Computed values

| formula | symmetry | system | measured | functional | result |
|---|---|---|---|---|---|
| MgCdSe2 | Pna21 | - | - | r2SCAN+rVV10 | E_f -1.09 eV/atom |
| La5BiTe4 | I4/mmm | - | - | r2SCAN+rVV10 | bulk modulus B0 59 GPa |
| Zr3Te | I-4, tetragonal | - | - | HSE06 | calculated electronic band gap 0.00 eV |
| Tl2Cu2GeTe4 (001) surface | Ibam, orthorhombic | - | - | r²SCAN | γ_surf 0.30 J m⁻² |
| BaPb2Br6 (10-11) surface | P-31m, trigonal | - | - | r2SCAN+rVV10 | semi-local DFT electron affinity (EA) 3.03 eV; semilocal ionization energy 6.65 eV |
| CO2 | R-3c, rhombohedral | - | CO2 (solid, Pa-3): Young's modulus 13.12 GPa (80 K) | r²SCAN | G-modulus 3 GPa; modulus of elasticity in tension 7 GPa |
| Sc2I3 | C2/m, monoclinic | - | - | vdW-DF3-opt2 | density 4.67 g cm⁻³; decomposition energy ΔEd (compound minus competing phases) 11 meV atom⁻¹ |
| Bi4Te3Se3 | R3m, rhombohedral | W_{Bi} | - | the study of a defect in HSE06 (with r2SCAN+rVV10's lattice and size correction) | depth of the defect donor level from the conduction band edge (HSE06 hybrid functional) 0.20 eV; distance of the deepest charge transition level from the closer band edge, calculated with HSE06 0.24 eV |
| CrFeSb4 (011) surface | P2/m, monoclinic | - | - | r²SCAN | Ead (intact NH3, r2SCAN) -0.84 eV |
| MgCd2ZnTe4 | I-4, tetragonal | Va_{Cd}^{0}, Cd-rich | - | r2SCAN+rVV10 | E_f 3.08 eV |
| Sc2O (100) surface | I41/amd, tetragonal | - | - | r²SCAN | electron work function 2.65 eV |
| HgCd3As2Br2 | Pmma, orthorhombic | - | - | r²SCAN | atomic volume 30.9 Å3/atom |
| Al2SnO4 | Ama2, orthorhombic | H_{i} | - | r2SCAN, against HSE06's band edges | donor depth below Ec 1.79 eV; deepest defect level measured from the nearest band edge 1.79 eV; acceptor ionisation energy (EA − EV) 2.90 eV; ΔE_form(H_i, q = +1) at the VBM -0.95 eV |
| La3BiS6 | P21/m, monoclinic | - | - | r²SCAN | density 5.46 g cm⁻³; decomposition energy ΔEd (compound minus competing phases) 14 meV atom⁻¹; cohesive energy Ec 5.16 eV/atom |
| Ga2Al4O8(O2) | Pnnm, orthorhombic | (010) slab | - | r²SCAN | γ_surf 1.19 J m⁻² |
| CaI2 | P-3m1, trigonal | - | density 4 g/cm³ (hexagonal), cohesive energy 3.18 eV per atom (heats of formation) | r2SCAN+rVV10 | density 4.03 g cm⁻³; decomposition energy ΔEd (compound minus competing phases) -705 meV atom⁻¹; cohesive energy Ec 3.54 eV/atom |
| Mo3B2 | P4/mbm, tetragonal | - | - | the RPA on the rivals' mixture (on r2SCAN's orbitals) | RPA energy relative to competing phases 14 meV atom⁻¹ |
| Y3Pd2In3 | P-62m, hexagonal | - | - | r²SCAN | bulk modulus B0 80 GPa |
| Cd5SeS4 | I-4m2, tetragonal | - | - | r²SCAN | ion-clamped dielectric constant (r²SCAN) 5.70 |
| Hf2ZrGe2 (110) surface | P4/mbm, tetragonal | - | - | r²SCAN | γ_surf 2.08 J m⁻² |
| ScCo3C | Pm-3m, cubic | - | - | r²SCAN | E_f -0.17 eV/atom |
| tetragonal Mg2TiO4 | - | - | density 3.52 g/cm³ (tetragonal) | r²SCAN | density 3.55 g cm⁻³; decomposition energy ΔEd (compound minus competing phases) 5 meV atom⁻¹; cohesive energy Ec 5.94 eV/atom |
| Ba4Cu | Cmce, orthorhombic | - | - | r²SCAN | E_f 0.01 eV/atom |
| Ti3MoGa2 (100) surface | Cmmm, orthorhombic | slab: large | - | RPBE | ΔE_ads(OH) at the RPBE level -1.897 eV |
| Ba8ZrTi7O24 | I4mm, tetragonal | - | - | HSE06 | atomic volume 13.1 Å3/atom |
| YZrSn | P4/nmm | (001) surface | - | r2SCAN+rVV10 | electron work function 3.06 eV |
| Ca23GaSn4O32 | Cm, monoclinic | - | - | r2SCANh | density 3.82 g cm⁻³; decomposition energy ΔEd (compound minus competing phases) 56 meV atom⁻¹ |
| CaRhSb | Pnma, orthorhombic | compare: mixture | - | LDA against the same mixture relaxed again | LDA energy relative to the mixture of competing phases -2 meV atom⁻¹ |
| Co2Pt3 (001) surface | I4/mmm, tetragonal | - | - | r²SCAN | electron work function 5.17 eV |
| NbAu (001) surface | P4/nmm, tetragonal | slab: large | - | r²SCAN | H adsorption energy (r2SCAN) -0.21 eV; N adsorption energy (r2SCAN) -0.89 eV; r2SCAN-calculated ΔΔE_ads(H − N) 0.68 eV |
| La2Cu2In | P4/mbm | - | - | r²SCAN | E_f -0.37 eV/atom |
| Co2FeO4 (110) surface | Imma, orthorhombic | - | - | r2SCAN+U | H adsorption energy at an anion site -1.70 eV |